compound, space group, case, functional, remark, result
rhombohedral YNiZn₄, R3m, in the unit cell of YPdZn₄, r²SCAN, -, density of states within about 0.2 eV of the Fermi energy 0.551 states/eV per atom
trigonal CMn₂, P-3m1, in the unit cell of CV₂, HSE, -, density of states within about 0.2 eV of the Fermi energy 0.310 states/eV per atom; spin polarisation in the vicinity of the Fermi level -54.85 %; largest single-site spin moment (m_max) 3.049 μB
CdCuVO4, Cm, -, mTASK, -, density of states within about 0.2 eV of the Fermi energy 0.383 states/eV per atom; spin polarisation in the vicinity of the Fermi level 56.15 %; largest single-site spin moment (m_max) 0.927 μB
orthorhombic SnSbSe, Pmn2₁, -, rev-vdW-DF2, -, density of states within about 0.2 eV of the Fermi energy 0.448 states/eV per atom
rhombohedral AGSe, R-3m, -, rMS-RPBEl, -, density of states within about 0.2 eV of the Fermi energy 0.313 states/eV per atom; mean Fermi speed 4.581 10⁵ m/s
cubic perovskite BaMoO₃, Pm-3m, -, GGA-PBEsol, -, density of states within about 0.2 eV of the Fermi energy 0.366 states/eV per atom
tetragonal AlPtNiZn, I-4m2, -, GGA-PBEsol, -, density of states within about 0.2 eV of the Fermi energy 0.310 states/eV per atom; mean Fermi speed 7.646 10⁵ m/s; Voigt–Reuss–Hill shear modulus 69.30 GPa; isotropic Young's modulus in the Voigt–Reuss–Hill (VRH) scheme 185.3 GPa; elastic stiffness coefficient c11 254.9 GPa; elastic stiffness coefficient c12 139.2 GPa
Pb2Fe2OS2F2, I4/mmm, -2% biaxial strain in the (001) plane, r²SCAN+rVV10, "doubtful: the run may have ended in a false, metastable or unconverged electronic or spin state", density of states within about 0.2 eV of the Fermi energy 0.221 states/eV per atom; spin polarisation in the vicinity of the Fermi level -98.54 %
hexagonal ZrO, P-62m, +0.8% uniaxial strain along [1-100], LDA, -, density of states within about 0.2 eV of the Fermi energy 0.062 states/eV per atom
tetragonal NbRhIr₂, P4/mmm, in the unit cell of NbRhCo₂, HSE, -, density of states within about 0.2 eV of the Fermi energy 0.241 states/eV per atom; mean Fermi speed 9.114 10⁵ m/s
MgCdPd3Si, R3m, -1.6% uniaxial strain along [1-100], HSE, -, density of states within about 0.2 eV of the Fermi energy 0.141 states/eV per atom; total energy per atom referenced to zero strain 1.954 meV/atom; uniaxial tensile stress (negative in compression) -2.453 GPa
tetragonal RhCu₂Al, P4/mmm, -, MS2, -, density of states within about 0.2 eV of the Fermi energy 0.271 states/eV per atom; mean Fermi speed 6.607 10⁵ m/s
tetragonal Mg₂PdNi, P4/mmm, -, r²SCAN, -, "density of states within about 0.2 eV of the Fermi energy 0.348 states/eV per atom; Drude ħω_p (rms average over x, y and z) 6.120 eV; in-plane Drude plasma frequency 5.392 eV; bare c-axis plasma frequency ωp,c 7.362 eV; ρ × λ (directional average) 12.31 10⁻¹⁶ Ω m²; basal-plane ρλ 16.16 10⁻¹⁶ Ω m²"
trigonal Ga₃AlP₂Sb₂, P3m1, uniaxial strain ε = +1% along [11-20], optPBE-vdW, -, density of states within about 0.2 eV of the Fermi energy 0.055 states/eV per atom; total energy per atom referenced to zero strain 0.625 meV/atom; uniaxial tensile stress (negative in compression) 0.817 GPa
hexagonal Ta₂Ti₃C₂N₃, P-6m2, -, HSE, -, density of states within about 0.2 eV of the Fermi energy 0.195 states/eV per atom; spin polarisation in the vicinity of the Fermi level -23.09 %; largest single-site spin moment (m_max) 0.631 μB
tetragonal MnCo₂Ga₃, P4/mmm, -1.2% isotropic strain within the (110) plane, GGA-PBEsol, -, density of states within about 0.2 eV of the Fermi energy 0.433 states/eV per atom; spin polarisation in the vicinity of the Fermi level -5.11 %; largest single-site spin moment (m_max) 2.279 μB; total energy per atom referenced to zero strain 3.225 meV/atom; average in-plane stress (tensile positive) -3.724 GPa
BaRh2GaAs, I4mm, -1% biaxial strain in the (100) plane, GGA-PBEsol, -, density of states within about 0.2 eV of the Fermi energy 0.309 states/eV per atom; total energy per atom referenced to zero strain 1.567 meV/atom; average in-plane stress (tensile positive) -1.245 GPa
Ag, Fm-3m, -1% uniaxial strain along [110], SCC-DFTB (tight binding), -, density of states within about 0.2 eV of the Fermi energy 0.337 states/eV per atom; mean Fermi speed 11.68 10⁵ m/s; total energy per atom referenced to zero strain 0.177 meV/atom; uniaxial tensile stress (negative in compression) -0.412 GPa
rhombohedral tantalum disulfide, R-3m, "+6.75% shear, axes [11-20] and [1-100]", rev-vdW-DF2, -, density of states within about 0.2 eV of the Fermi energy 0.500 states/eV per atom; mean Fermi speed 5.407 10⁵ m/s; total energy per atom referenced to zero strain 18.18 meV/atom; tangential stress 4.503 GPa
orthorhombic ordered Zr₀.₅Ti₀.₅Zn₂, Pmmm, -, r²SCAN, -, "density of states within about 0.2 eV of the Fermi energy 0.771 states/eV per atom; Drude ħω_p (rms average over x, y and z) 3.969 eV; ρ × λ (directional average) 11.90 10⁻¹⁶ Ω m²"
cubic Ta₃Hg, Pm-3n, -, rMS-RPBEl, -, density of states within about 0.2 eV of the Fermi energy 1.547 states/eV per atom
CdSn, Pm-3m, on the lattice of InSn, LDA, -, density of states within about 0.2 eV of the Fermi energy 0.483 states/eV per atom; mean Fermi speed 12.16 10⁵ m/s
hexagonal titanium carbide, P-6m2, -, LDA, -, density of states within about 0.2 eV of the Fermi energy 0.180 states/eV per atom
hexagonal AlNiP, P-6m2, in the unit cell of MgNiP, WC, -, density of states within about 0.2 eV of the Fermi energy 0.444 states/eV per atom; mean Fermi speed 7.226 10⁵ m/s; largest single-site spin moment (m_max) 0.000 μB